Crystal; System; Functional; Remark; Vertical level above valence band of 4H-SiC (charge -1 to 0) [eV]; Relaxation energy after the vertical transition (charge -1 to 0) [eV]; Mass-weighted displacement ΔQ between the charge states (0/-1) [amu^½ Å]
near-interfacial C_i defect in the SiO2-on-4H-SiC(11-20) structure; within the a-SiO2 film, 4.6 Å away from interface no. 2, (1 O, 1 Si)-coordinated at net charge +2, (1 O, 2 Si)-coordinated at net charge -2; hybrid DFT (HSE06); "one site in one model; includes a wider rearrangement of the stack; not converged with the cell's size; this method missed its lab check; includes rebonding"; 0.19; 2.44; 14.2